Computed values

## tetragonal HfSiO4 [I41/amd, #141], complex of an oxygen monovacancy and substitutional aluminum on the silicon site, most favourable atomic arrangement for each defect charge
DD-r2SCAN results
remark: the pair may not be bound; not checked against measurements
ΔV_rel (q = -1, EF = EV): 0.9 Å3
relaxation volume in charge state -1 with the Fermi level at the conduction band minimum: -3.0 Å3
strain derivative of the defect formation energy, dE_f/dε, for biaxial tension in the (001) plane, q = -1, EF at the VBM: 23 meV/%
lowest slope of formation energy vs. tensile strain among defect orientations, uniaxial stress along [100], charge -1, Fermi level at the valence band maximum: -4 meV/%
maximum strain derivative of the defect formation energy over orientations, uniaxial tension along [100], charge state -1, Fermi level at the VBM: 26 meV/%